## HgO (space group P63mc)
WC results
remark: doubtful: it includes the strain energy of another functional's geometry
energy relative to the Pnma structure: 140.6 meV/atom

## HfSi (space group F-43m)
MS-PBEl results
energy relative to the Pnma structure: 1380 meV/atom

## SnAuZr (space group P63/mmc)
DFT (PBEsol) results
energy relative to the Pnma structure: 17.40 meV/atom